DFT results

Calculations on ordered Si0.25Ge0.75S (space group C2, #5) with SCAN (remark: doubtful: it includes the strain energy of another functional's geometry) yield a ΔE_mix vs. Imma SiS and Imma GeS of 1.782 meV atom⁻¹.